Q: What does r²SCAN+D3(BJ) give for TaZrSi2Te2 [Imma]?
A: The volume is 21.6 Å³ per atom.

Task: estimate the SCAN+rVV10 result for SnPd5 [R32].
Answer: volume 15.4 Å³ per atom

Task: estimate the PBEsol result for Hg3MgSeSTe2 [Pm].
Answer: volume 30.1 Å³ per atom

Task: estimate the r2SCAN result for Zr4CN3 [Pm-3m].
Answer: volume 12.3 Å³ per atom

Q: What does r2SCAN give for MgZrTeO6 [P312] (+3% biaxial strain in the (11-20) plane)?
A: The volume is 12.5 Å³ per atom.

Q: What does GFN1-xTB (tight binding) give for B3N2P [I-4m2] (5 GPa)?
A: The volume is 7.7 Å³ per atom.

Q: What does LDA give for TiHfSi [P4/nmm] (uniaxially strained by +2.4% along [110])?
A: The volume is 16.6 Å³ per atom.

Task: estimate the r²SCAN+SOC result for Ga2SbBi [P-4m2].
Answer: volume 30.5 Å³ per atom

Task: estimate the HSE06 result for Sb2GeS [I-42d].
Answer: volume 28.9 Å³ per atom

Task: estimate the HSE06 result for GaAl3InCuO8 [R3m] (-0.5% (0001) biaxial strain).
Answer: volume 10.1 Å³ per atom

Task: estimate the HISS result for InAl3P3Sb [R3m].
Answer: volume 23.5 Å³ per atom

Task: estimate the AM05 result for SnAuAgIn [I-4m2].
Answer: volume 20.3 Å³ per atom